We ran HSE06 on Bi2 Ca2 O5 (P21/m) and found that its calculated band gap is 3.20 eV.
When a (201) slab of Cr7 Ir1 Nd8 O24 (P-1) is calculated with r²SCAN+U, the surface energy is 1.61 J/m².